An ordered monolayer of the carboxylic acid C9H18O2 (R-COOH → RCOO* + ½ H2, R = octyl) on unfunctionalized NiAl(110) (3.46 molecules per nm², 2 per cell) was studied in rev-vdW-DF2 (remark: this kind of calculation missed its lab check; such changes were mostly too negative), where its Φ_coated − Φ_uncoated equals -1.59 eV.
Within optB88-vdW on rev-vdW-DF2 geometries, an ordered monolayer of the sulfonic acid C18H38O3S (R-SO3H → RSO3* + H*, R = octadecyl, H* on a surface anion) on bare tetragonal SrTiO3(001), TiO2-ended (4.95 molecules per nm², 3 per cell) (remark: this kind of calculation missed its lab check; such changes were mostly too negative) is found to have a ΔΦ (vacuum level shift, no band bending) of -0.41 eV.
An ordered monolayer of the phosphonic acid C12H24F3O3P (R-PO(OH)2 → RPO3H* + ½ H2, R = 12,12,12-trifluorododecyl) on unfunctionalized RuAl(110) (3.99 molecules per nm², 1 per cell) was studied in optB88-vdW on rev-vdW-DF2 geometries (remark: this kind of calculation missed its lab check; r2SCAN+rVV10's magnetism here may be an artefact; such changes were mostly too negative; noisy by about 0.05 eV), where its Φ_coated − Φ_uncoated equals -0.19 eV.
An ordered monolayer of the thiol C4H10S (R-SH → RS* + H*, R = butyl, H* on a surface anion) on bare RuO2(110) (3.4 molecules per nm², 2 per cell) was studied in BEEF-vdW on rev-vdW-DF2 geometries (remark: this kind of calculation missed its lab check; r2SCAN+rVV10's magnetism here may be an artefact; such changes were mostly too negative; without spin, though the layer may be magnetic), where its Φ_coated − Φ_uncoated equals -0.75 eV.
An ordered monolayer of the thiol C11H24OS (R-SH → RS* + ½ H2, R = 11-hydroxyundecyl) on bare Pt(111) (5 molecules per nm², 1 per cell) was studied in rev-vdW-DF2 (remark: this kind of calculation missed its lab check; such changes were mostly too negative), where its Φ_coated − Φ_uncoated equals -2.08 eV.
Within BEEF-vdW on rev-vdW-DF2 geometries, an ordered monolayer of the carboxylic acid C5H10O2 (R-COOH → RCOO* + ½ H2, R = butyl) on clean Al(111) (4.15 molecules per nm², 2 per cell) (remark: this kind of calculation missed its lab check; such changes were mostly too negative; a thicker slab binds a little more weakly) is found to have a Φ_coated − Φ_uncoated of -1.56 eV.
Within optB88-vdW on rev-vdW-DF2 geometries, an ordered monolayer of the phosphonic acid C18H39O3P (R-PO(OH)2 → RPO3H* + H*, R = octadecyl, H* on a surface anion) on bare β-Ga2O3(010) (2.91 molecules per nm², 2 per cell) (remark: this kind of calculation missed its lab check; such changes were mostly too negative; protons moved, so the layer isn't quite the equation's product; includes a rearrangement of the surface) is found to have a ΔΦ (vacuum level shift, no band bending) of -1.07 eV.
Within rev-vdW-DF2, an ordered monolayer of the alkene C14H25F3 (Ge-H* + R-CH=CH2 → Ge-CH2CH2R*, R = 12,12,12-trifluorododecyl) on Ge(100)-(2×1), with one H on each dimer atom (3.13 molecules per nm², 2 per cell) (remark: this kind of calculation missed its lab check; such changes were mostly too negative) is found to have a ΔΦ (vacuum level shift, no band bending) of 0.37 eV.
An ordered monolayer of the aminosilane C15H33NSi (O-H* + R-SiMe2(NMe2) → O-SiMe2R* + HNMe2, R = undec-10-enyl) on hydroxylated α-Al2O3(0001), with 15.3 bridging OH per nm² (2.56 molecules per nm², 2 per cell) was studied in rev-vdW-DF2 (remark: this kind of calculation missed its lab check; such changes were mostly too negative), where its ΔΦ (vacuum level shift, no band bending) equals 0.41 eV.
An ordered monolayer of the phosphonic acid C7H9O3P (R-PO(OH)2 → RPO3H* + ½ H2, R = benzyl) on clean Ir(111) (4.49 molecules per nm², 2 per cell) was studied in optB88-vdW on rev-vdW-DF2 geometries (remark: this kind of calculation missed its lab check; such changes were mostly too negative; noisy by about 0.05 eV), where its Φ_coated − Φ_uncoated equals -2.14 eV.
Within BEEF-vdW on rev-vdW-DF2 geometries, an ordered monolayer of the silanetriol C10H7F17O3Si (O-H* + R-Si(OH)3 → O-Si(OH)2R* + H2O, R = 1H,1H,2H,2H-perfluorodecyl) on 4H-SiC(0001), with one OH on each top Si atom (3.05 molecules per nm², 1 per cell) (remark: this kind of calculation missed its lab check; on the hexagonally stacked one of this polytype's two terraces; such changes were mostly too negative; the silanes aren't cross-linked; the uncoated slab has two close forms, which differ in work function; the reference surface relaxed to a lower form) is found to have a ΔΦ (vacuum level shift, no band bending) of 1.11 eV.
Within BEEF-vdW on rev-vdW-DF2 geometries, an ordered monolayer of the alcohol C18H38O (R-OH → RO* + H*, R = octadecyl, H* on a surface anion) on uncovered (110) surface of TiO₂ with the rutile structure (2.61 molecules per nm², 1 per cell) (remark: this kind of calculation missed its lab check; sensitive to the slab's thickness; such changes were mostly too negative) is found to have a ΔΦ (vacuum level shift, no band bending) of -1.23 eV.
An ordered monolayer of the phosphonic acid C10H6F17O3P (R-PO(OH)2 → RPO3H* + H*, R = 1H,1H,2H,2H-perfluorodecyl, H* on a surface anion) on bare rutile SnO2(110) (2.33 molecules per nm², 1 per cell) was studied in optB88-vdW on rev-vdW-DF2 geometries (remark: this kind of calculation missed its lab check; sensitive to the slab's thickness; such changes were mostly too negative; protons moved, so the layer isn't quite the equation's product), where its ΔΦ (vacuum level shift, no band bending) equals 0.01 eV.
Within rev-vdW-DF2, an ordered monolayer of the carboxylic acid C9H18O2 (R-COOH → RCOO* + ½ H2, R = octyl) on clean Pd(111) (4.36 molecules per nm², 2 per cell) (remark: this kind of calculation missed its lab check; r2SCAN+rVV10's magnetism here may be an artefact; such changes were mostly too negative) is found to have a Φ_coated − Φ_uncoated of -1.23 eV.
An ordered monolayer of the thiol C10H5F17S (R-SH → RS* + ½ H2, R = 1H,1H,2H,2H-perfluorodecyl) on bare W₂N(001) crystallizing in the tetragonal β-Mo₂N type (2.73 molecules per nm², 1 per cell) was studied in r²SCAN+rVV10 on rev-vdW-DF2 geometries (remark: this kind of calculation missed its lab check; such changes were mostly too negative), where its Φ_coated − Φ_uncoated equals 0.73 eV.
Within r²SCAN+rVV10 on rev-vdW-DF2 geometries, an ordered monolayer of the sulfonic acid C18H38O3S (R-SO3H → RSO3* + H*, R = octadecyl, H* on a surface anion) on uncoated wurtzite-phase ZnO (101̄0) (2.39 molecules per nm², 2 per cell) (remark: this kind of calculation missed its lab check; such changes were mostly too negative) is found to have a ΔΦ (vacuum level shift, no band bending) of -0.19 eV.
An ordered monolayer of the amine C10H6F17N (R-NH2 → RNH2*, R = 1H,1H,2H,2H-perfluorodecyl) on bare AlN(10-10) (3.24 molecules per nm², 1 per cell) was studied in optB88-vdW on rev-vdW-DF2 geometries (remark: this kind of calculation missed its lab check; such changes were mostly too negative; protons moved, so the layer isn't quite the equation's product), where its ΔΦ (vacuum level shift, no band bending) equals 0.22 eV.
Within rev-vdW-DF2, an ordered monolayer of the silanetriol C11H27NO3Si (O-H* + R-Si(OH)3 → O-Si(OH)2R* + H2O, R = 11-aminoundecyl) on α-SiO₂(0001) (quartz) bearing 9.7 geminal Si-OH groups per nm² (4.87 molecules per nm², 1 per cell) (remark: this kind of calculation missed its lab check; such changes were mostly too negative; the silanes aren't cross-linked; includes a rearrangement of the surface) is found to have a ΔΦ (vacuum level shift, no band bending) of -1.99 eV.
An ordered monolayer of the amine C8H19N (R-NH2 → RNH2*, R = octyl) on bare ZrN(100) (4.77 molecules per nm², 1 per cell) was studied in optB88-vdW on rev-vdW-DF2 geometries (remark: this kind of calculation missed its lab check; such changes were mostly too negative; noisy by about 0.05 eV; its size may be too small, as electrons can leak through the layer), where its Φ_coated − Φ_uncoated equals -1.10 eV.
Within r²SCAN+rVV10 on rev-vdW-DF2 geometries, an ordered monolayer of the thiol C10H5F17S (R-SH → RS* + H*, R = 1H,1H,2H,2H-perfluorodecyl, H* on a surface anion) on bare GaN(10-10) (2.03 molecules per nm², 1 per cell) (remark: this kind of calculation missed its lab check; such changes were mostly too negative) is found to have a ΔΦ (vacuum level shift, no band bending) of 0.21 eV.
An ordered monolayer of the thiol C4H10S (R-SH → RS* + H*, R = butyl, H* on a surface anion) on uncovered (110) surface of GeO₂ with the rutile structure (2.8 molecules per nm², 1 per cell) was studied in BEEF-vdW on rev-vdW-DF2 geometries (remark: this kind of calculation missed its lab check; sensitive to the slab's thickness; such changes were mostly too negative), where its ΔΦ (vacuum level shift, no band bending) equals -1.70 eV.
Within r²SCAN+rVV10 on rev-vdW-DF2 geometries, an ordered monolayer of the carboxylic acid C13H23F3O2 (R-COOH → RCOO* + ½ H2, R = 12,12,12-trifluorododecyl) on clean Ta(110) (3.72 molecules per nm², 2 per cell) (remark: this kind of calculation missed its lab check; such changes were mostly too negative; a carboxylate has bent over, and binds through its carbon too) is found to have a Φ_coated − Φ_uncoated of -0.44 eV.
Within rev-vdW-DF2, an ordered monolayer of the carboxylic acid C5H10O2 (R-COOH → RCOO* + ½ H2, R = butyl) on clean Ti(0001) (5.39 molecules per nm², 2 per cell) (remark: this kind of calculation missed its lab check; r2SCAN+rVV10's magnetism here may be an artefact; such changes were mostly too negative; a carboxylate has bent over, and binds through its carbon too; without spin, though the layer may be magnetic) is found to have a Φ_coated − Φ_uncoated of -1.43 eV.
Within BEEF-vdW on rev-vdW-DF2 geometries, an ordered monolayer of the phosphonic acid C7H9O3P (R-PO(OH)2 → RPO3H* + ½ H2, R = benzyl) on clean Ru(0001) (3.17 molecules per nm², 1 per cell) (remark: this kind of calculation missed its lab check; such changes were mostly too negative) is found to have a Φ_coated − Φ_uncoated of -1.79 eV.
Within BEEF-vdW on rev-vdW-DF2 geometries, an ordered monolayer of the amine C4H11N (R-NH2 → RNH2*, R = butyl) on unfunctionalized TiC(100) (4.29 molecules per nm², 2 per cell) (remark: this kind of calculation missed its lab check; such changes were mostly too negative) is found to have a Φ_coated − Φ_uncoated of -2.20 eV.
Within optB88-vdW on rev-vdW-DF2 geometries, an ordered monolayer of the amine C8H19N (R-NH2 → RNH2*, R = octyl) on uncoated θ-TaN(0001) whose outermost layer is Ta (4.48 molecules per nm², 1 per cell) (remark: this kind of calculation missed its lab check; such changes were mostly too negative; noisy by about 0.05 eV) is found to have a Φ_coated − Φ_uncoated of -2.85 eV.
Within rev-vdW-DF2, an ordered monolayer of the silanetriol C10H7F17O3Si (O-H* + R-Si(OH)3 → O-Si(OH)2R* + H2O, R = 1H,1H,2H,2H-perfluorodecyl) on hydroxylated monoclinic ZrO₂(1̄11) with 4.5 bridging OH per nm² (2.25 molecules per nm², 1 per cell) (remark: this kind of calculation missed its lab check; such changes were mostly too negative; the silanes aren't cross-linked; protons moved, so the layer isn't quite the equation's product; includes a rearrangement of the surface) is found to have a ΔΦ (vacuum level shift, no band bending) of 0.33 eV.
An ordered monolayer of the alcohol C18H38O (R-OH → RO* + ½ H2, R = octadecyl) on bare Co(0001) (4.76 molecules per nm², 1 per cell) was studied in rev-vdW-DF2 (remark: this kind of calculation missed its lab check; such changes were mostly too negative), where its Φ_coated − Φ_uncoated equals -2.10 eV.
Within rev-vdW-DF2, an ordered monolayer of the thiol C6HF5S (R-SH → RS* + ½ H2, R = pentafluorophenyl) on clean Mo(110) (3.58 molecules per nm², 2 per cell) (remark: this kind of calculation missed its lab check; such changes were mostly too negative) is found to have a Φ_coated − Φ_uncoated of 0.21 eV.
Within BEEF-vdW on rev-vdW-DF2 geometries, an ordered monolayer of the alkene C10H20 (C-H* + R-CH=CH2 → C-CH2CH2R*, R = octyl) on H-passivated diamond(111) surface, with every outermost C atom capped by one H (4.56 molecules per nm², 1 per cell) (remark: this kind of calculation missed its lab check; such changes were mostly too negative) is found to have a ΔΦ (vacuum level shift, no band bending) of -0.42 eV.
Within r²SCAN+rVV10 on rev-vdW-DF2 geometries, an ordered monolayer of the phosphonic acid C6H2F5O3P (R-PO(OH)2 → RPO3H* + ½ H2, R = pentafluorophenyl) on bare W(110) (4.04 molecules per nm², 2 per cell) (remark: this kind of calculation missed its lab check; such changes were mostly too negative) is found to have a Φ_coated − Φ_uncoated of -1.32 eV.
An ordered monolayer of the alcohol C12H26O (R-OH → RO* + ½ H2, R = dodecyl) on bare Au(111) (3.92 molecules per nm², 2 per cell) was studied in BEEF-vdW on rev-vdW-DF2 geometries (remark: this kind of calculation missed its lab check; such changes were mostly too negative; without the herringbone reconstruction), where its Φ_coated − Φ_uncoated equals -0.55 eV.